Task: estimate the LDA result for the (110) face of chalcopyrite AgAlSe₂ (10.4 Å thick).
Answer: EA 4.41 eV

Task: estimate the GGA-PBEsol result for the (100) face of orthorhombic CoPdNiSi₆ (cobalt palladium nickel silicide) (Imm2) (3.8 Å thick).
Answer: work function Φ 4.65 eV

Task: estimate the LDA result for the point defect Ge_{Si}⁰ in monoclinic GeSiN₂O (Cc) (30-atom simulation cell).
Answer: average outward relaxation of the first-neighbor shell around the defect 0.094 angstrom and maximum atomic displacement in the host lattice 0.181 angstrom

Q: What does HSE give for tetragonal BaPbTi₂O₆ (barium lead titanium oxide) (I4mm)?
A: The computed bandgap energy is 3.18 eV.

Task: estimate the GGA-PBE result for the point defect Ta_{Nb} (site 2 of 2) in trigonal NbSiC₂ (P3m1) (1 out of 8).
Answer: substitutional energy -0.15 eV

Task: estimate the GFN1-xTB (tight binding) result for monoclinic Zr₂Se₃S (P2₁).
Answer: harmonic mean of the directional hole effective masses 0.585 mₑ, isotropic shear modulus μ (Hill approximation) 27.00 GPa, E_VRH 68.81 GPa, Γ-point frequency of the computational cell's topmost phonon branch 246.8 1/cm and mixing enthalpy with respect to P21/c ZrS₂ and P21/c ZrSe₂ -14.07 meV per atom

Task: estimate the SevenNet-l3i5 (machine-learned potential) result for the point defect Sb_{Si} in sinoite (Si₂N₂O) (1 out of 12).
Answer: substitutional energy 5.72 eV

Measurements on SnO2 (P42/mnm) find an electron affinity of 4.8 eV.
Task: estimate the r²SCAN result for the (110) surface of rutile SnO2 (P42/mnm) (10.1 Å film).
Answer: EA 6.31 eV

Task: estimate the PW91 result for the (001) surface of α-cristobalite GeO2 (P41212) (11.0 Å film).
Answer: EA 6.28 eV

Task: estimate the GGA-PBEsol result for Mo3Fe2CoB3 (Amm2).
Answer: volume 10.1 Å^3/atom

Task: estimate the GGA-PBEsol result for cubic Cu-Ru compound CuRu₃ (Pm-3m).
Answer: volume 13.0 Å^3/atom

Task: estimate the GGA-PBEsol result for orthorhombic Hf₂CN (Pmmn).
Answer: formation energy from the elements -1.57 eV/atom